compound, symmetry, system, theory, remark, result
cubic ordered K₁.₅Rb₀.₅O, Pn3̄m, under 4 GPa, r2SCAN meta-GGA, -, unit-cell parameter a 6.264 Å; ρ 3.172 g/cm³; mean nearest-neighbour distance 2.712 Å; avg. NN distance at the Rb site (4 neighbors) 2.712 Å
Zr4S2Se3Te3, P3m1, -, optB88-vdW, doubtful: it includes the strain energy of another functional's geometry, E_f -1.2 eV/atom
hexagonal ReVS₂Te₂, P6̄m2, -, DFT (PBE), doubtful: it includes the strain energy of another functional's geometry, E_f -0.2 eV/atom
C (carbon), -, "2D sheet, uniaxial strain ε_yy = +2.25%, y in-plane and ⊥ shortest lattice vector", AIREBO (force field), -, ΔE vs. the undeformed cell 12.56 meV/atom; 2D uniaxial stress σ (positive in tension) 7.261 N/m